Computed values

Zr4CoGa (P4/mcc), neutral Co vacancy, 24-atom cell | hybrid DFT (HSE06) | density of states within about 0.4 eV of the Fermi energy: 0.955 states/eV per atom
Zn8SeTe7 (Pmm2) | DFT (LDA) (remark: doubtful: it includes the strain energy of another functional's geometry) | formation energy from the elements: -0.28 eV/atom
SbSe2, sheet | DFT (r2SCAN) | a-axis lattice constant: 3.863 Å | geometric thickness (center to center of the outermost atoms): 3.304 Å
PdBaAs(11-20) surface (P-6m2), 4.3 Å slab | HISS | theoretical band gap: 0.00 eV